First-principles data

With r2SCAN meta-GGA, we obtain for Au2InSb [P4/mmm] a mean Fermi speed of 9.125 10⁵ m/s.
With GGA-PBEsol, we obtain for Sn₂CuAg [P3m1, trigonal] (remark: doubtful) a mean Fermi speed of 9.145 10⁵ m/s, an orientationally averaged ρλ figure of merit of 7.871 10⁻¹⁶ Ω m², an in-plane ρ0 × λ (⊥ c) of 7.830 10⁻¹⁶ Ω m² and a ρλ along the c-axis of 7.955 10⁻¹⁶ Ω m².
Calculations on ZrN [P6₃/mmc, hexagonal] ((0001) biaxial strain, ε = -1.5%) with DFT-LDA (remark: doubtful) yield a mean Fermi speed of 4.716 10⁵ m/s.
With GGA-PBEsol, we obtain for RuGe [P6₃/mmc, hexagonal] (starting from the NiAs-type structure) (remark: doubtful) a mean Fermi speed of 1.975 10⁵ m/s.
With GGA-PBE, we obtain for InAuSb2 [C2/m] (remark: doubtful) a mean Fermi speed of 8.307 10⁵ m/s.
Calculations on TiS2 [P-3m1] (+0.5% biaxial strain in the (0001) plane) with PBE+D3(BJ) yield a mean Fermi speed of 3.235 10⁵ m/s, a strain energy of 0.315 meV atom⁻¹ and a mean in-plane normal stress in the tension-positive convention of 0.846 GPa.
With r²SCAN+rVV10, we obtain for CuSnO₂ [P4mm, tetragonal] a mean Fermi speed of 4.583 10⁵ m/s.
Calculations on SnSb [P4/mmm, tetragonal] (+0.75% strain applied along the [110] axis) with r2SCAN meta-GGA (remark: doubtful) yield a mean Fermi speed of 12.07 10⁵ m/s.
Calculations on CoAl3 [Pm-3m] (+3% uniaxial strain along [111]) with AM05 (remark: doubtful) yield a mean Fermi speed of 5.361 10⁵ m/s.
Calculations on L1₁-ordered CuPt ((0001) biaxial strain, ε = +0.5%) with DFT-LDA yield a mean Fermi speed of 7.507 10⁵ m/s, a strain energy of 0.694 meV atom⁻¹ and a mean in-plane normal stress in the tension-positive convention of 2.176 GPa.
Calculations on PbGe [P63mc] (on the lattice of SnGe) with DFT-LDA (remark: doubtful) yield a mean Fermi speed of 5.036 10⁵ m/s.
Calculations on hexagonal close-packed Nb with GGA-PBE (remark: doubtful) yield a mean Fermi speed of 4.621 10⁵ m/s.